{"formula": "atomic H adsorbed on Ni/Si-terminated NiSi(111) precovered with 10.4 Si per nm²", "case": "1.16 nm² cell", "xc": "optB88-vdW//rev-vdW-DF2", "remark": "the same calculation in rev-vdW-DF2 missed its lab check on clean surfaces", "E_f [reference species: H2(g)] [eV]": -0.68, "adsorption energy relative to that on the clean surface (positive = destabilized) [eV]": -0.07}
{"formula": "α-ThSi2-type LaSi2", "sg": "I41/amd", "xc": "GGA-PBEsol", "remark": "not checked against measurements", "ballistic conductance per unit area across the (001) plane [×10¹⁵ S/m²]": 0.620, "ballistic conductance per unit area across the (100) plane [×10¹⁵ S/m²]": 0.615, "ballistic conductance per unit area across the (110) plane [×10¹⁵ S/m²]": 0.623, "ballistic conductance per unit area across the (101) plane [×10¹⁵ S/m²]": 0.613, "ballistic conductance per unit area across the (111) plane [×10¹⁵ S/m²]": 0.624, "orientation-averaged ballistic conductance per unit area [×10¹⁵ S/m²]": 0.628}
{"formula": "amorphous In-Ga-Zn oxide (In:Ga:Zn = 2:1:3)", "case": "O atom (bonded to 2 In, 1 Ga and 1 Zn; 3.79 Å from the defect) at interstitial H (charge -1; as a hydroxyl; nearest metals Zn at 2.4 Å, Ga at 2.5 Å, In at 2.7 Å, In at 2.7 Å and In at 2.7 Å)", "xc": "HSE06 on r2SCAN geometries", "remark": "such values missed their lab check; a learned potential made the glass; metals trap two of the electrons, and in HSE06 such forms are almost never as stable as charge +1; includes a lasting rearrangement of the glass", "¹⁷O quadrupole coupling constant (C_Q) [MHz]": -1.96}
{"formula": "bare ruthenium(0001)", "case": "reaction Ta(NMe2)5 → Ta(NMe2)4* + NMe2* (Ta(NMe2)5 = pentakis(dimethylamido)tantalum), 1.01 nm² cell", "xc": "optB88-vdW//r2SCAN+rVV10", "remark": "not checked against measurements", "final-state energy with products adsorbed, relative to reactants at infinite separation [eV]": -2.53}
{"formula": "hydroxylated bixbyite Y2O3(111) surface with a bridging OH density of 3.1 nm⁻²", "case": "reaction OH* + MeSO3H → O3SMe* + H2O (surface group's replacement), 1.94 nm² cell", "xc": "RPBE//r2SCAN+rVV10", "remark": "not checked against measurements; a barrierless path may exist; a higher saddle may lie on the way; a lower path may exist; the product isn't quite the equation's; the saddle covers only a later part of the step; the saddle may be that of another motion", "activation barrier relative to the start of the reaction pathway [eV]": -0.01, "apparent barrier referenced to separated reactants [eV]": -0.82, "reverse activation energy from the adsorbed products [eV]": 0.60, "max(Ej − Ei) over all states i and later states j of the reaction path, including the desorbed state [eV]": 0.55}
{"formula": "Sr–Rh pair (neutral atoms, isolated)", "case": "lowest electronic state found, relative to the separate atoms", "xc": "scalar-relativistic ωB97M-V", "remark": "not checked against measurements", "energy relative to the separated atoms at R = 1.3 Å [eV]": 42.75, "energy relative to the separated atoms at R = 1.4 Å [eV]": 25.49, "energy relative to the separated atoms at R = 1.5 Å [eV]": 14.59, "energy relative to the separated atoms at R = 1.6 Å [eV]": 7.783, "energy relative to the separated atoms at R = 1.8 Å [eV]": 1.191, "energy relative to the separated atoms at R = 2 Å [eV]": -0.937}
{"formula": "second intermediate in the aqueous cleavage of the Si-N bond of Si(NH2)3-N(CH3)SiH3 (a cluster model of SiCN) by acid hydrolysis with H3O⁺", "case": "3 further explicit waters, etchant at 1 mol/L, associative path; at this point: adduct", "xc": "ωB97M-V/SMD//B3LYP-D4", "Wiberg bond order (WBO) of the silicon–nitrogen bond to the leaving group": 0.69, "central Si atomic charge (IAO) [e]": 1.71, "IAO charge q(N) of the leaving atom [e]": -1.02, "WBI(Si–O, new bond)": 0.51}
{"formula": "C", "sg": "Fd-3m", "case": "in shear on (110) along [1-10], other stresses relaxed", "xc": "r²SCAN", "deformation energy (21% strain in shear) [meV per atom]": 380.3, "deformation energy (24.5% strain in shear) [meV per atom]": 514.1, "deformation energy (28% strain in shear) [meV per atom]": 664.6, "deformation energy (31.5% strain in shear) [meV per atom]": 828.3, "deformation energy (35% strain in shear) [meV per atom]": 1003.0, "deformation energy (38.5% strain in shear) [meV per atom]": 1185.1}